TaTiB<sub>4</sub> (#191) by DFT-LDA => volume 9 Å³/atom
CuGaGe<sub>2</sub>O<sub>6</sub> (#146), on the lattice of CuGaSn2O6 by SevenNet-l3i5 (machine-learned potential) => lowest optical phonon at the zone centre (negative if imaginary) 67.55 cm⁻¹
WSn<sub>2</sub>SSe<sub>5</sub> (#156) by r2SCAN+rVV10 => density of states within about 0.2 eV of the Fermi level 0.193 states/eV per atom
KSnClI<sub>2</sub> (#11) by rVV10 => lowest optical phonon at the zone centre (negative if imaginary) 28.29 cm⁻¹
TiNiSi4 (R-3m) by r2SCAN+rVV10 => volume 15 Å³/atom
B2 cobalt aluminide (#221), +3% biaxial strain in the (111) plane, other dimensions held by DFT-LDA => density of states within about 0.2 eV of the Fermi level 0.540 states/eV per atom, mean Fermi velocity 2.949 10⁵ m/s, energy relative to the unstrained cell 29.82 meV/atom, mean in-plane stress, positive in tension 13.40 GPa
Au<sub>2</sub>BrI (#113), +1% uniaxial strain along [110] by PET-MAD-S 1.6+D3(BJ) (machine-learned potential) => lowest optical phonon at the zone centre (negative if imaginary) 21.16 cm⁻¹
SnSi<sub>3</sub> (#160), -1.6% biaxial strain in the (0001) plane by B1WC => calculated smallest direct gap 1.303 eV
Sn<sub>2</sub>MgO<sub>2</sub>Cl<sub>2</sub> (#12) by r2SCAN+rVV10 => mean distance from the Mg site to its 2 nearest neighbours 2.031 Å
VPd<sub>7</sub> (#139) by HSE (remark: without LO-TO splitting) => top optical phonon 238 cm-1
Ru<sub>6</sub>Ge<sub>2</sub>Si (#174) by r²SCAN => phonon-limited resistivity at 300 K 146 μΩ cm
Cd<sub>2</sub>ZnS<sub>3</sub> (#186) by GGA-PBEsol => lowest optical phonon at the zone centre (negative if imaginary) 27.44 cm⁻¹
MgZnHg<sub>2</sub>O<sub>4</sub> (#2) by r²SCAN => hole mass (harmonic mean over directions) 1.221 m_e, highest zone-centre vibration of the computed cell 631.9 cm⁻¹, energy of mixing from MgHgO2 and ZnHgO2 in the C2/c structure -0.065 meV/atom
Te2AsPI2 (Pm) by rVV10 => volume 32 Å³/atom
Sc2AuAl3 (Pmm2) by HSE => calculated band gap 0.0 eV
B2 PdAl (#221), +1.12% shear strain between [110] and [001] by GGA-PBEsol => density of states within about 0.2 eV of the Fermi level 0.315 states/eV per atom, mean Fermi velocity 10.44 10⁵ m/s, energy relative to the unstrained cell 0.488 meV/atom, shear stress 1.036 GPa
NbRhSn (F-43m) by evGW0@r2SCAN => calculated band gap 1.0 eV
La<sub>3</sub>C<sub>2</sub> (#164) by GGA-PBEsol (remark: without LO-TO splitting) => top optical phonon 459 cm-1
Rb<sub>3</sub>CdH<sub>5</sub> (#140), +0.8% biaxial strain in the (001) plane by GGA-PBEsol => volume 21 Å³/atom
B3NP2 (Imm2) by PET-MAD-S 1.6 (machine-learned potential) => elastic Debye temperature 1184 K
Hg<sub>2</sub>STe (#156) by r²SCAN => lowest optical phonon at the zone centre (negative if imaginary) 14.28 cm⁻¹
ScPdCuSn (F-43m) by DFT-LDA => energy of formation -0.7 eV/atom
Mg<sub>4</sub>Zn<sub>4</sub>S<sub>7</sub>Se (#156) by PET-OMat-S+D3(BJ) (machine-learned potential) => lowest optical phonon at the zone centre (negative if imaginary) 23.53 cm⁻¹
rubidium hexafluorobromate (#166), -1.5% biaxial strain in the (10-10) plane by GGA-PBEsol => volume 17 Å³/atom